DFT results

* MgAs₂, thin film exposing the (001) face, roughly 8 Å in thickness, outermost As sites occupied by P: HISS ionization energy 5.09 eV
* YNiZn3 (space group P21/m), (100) surface, 12.1 Å film: r²SCAN surface energy σ 1.08 J/m2